DFT results

formula & case & method & closest bonding distance of adsorbate Cl to surface N [Å] & closest bonding distance of adsorbate F to surface Al [Å] \\
\hline
ClF3 adsorbed on bare AlN(10-10) & coverage 1.08 per nm², reacted: split into Cl (on N) and 3 × F (on Al), 3 Cl-F bonds opened & r2SCAN+rVV10 & 1.78 & 1.65 \\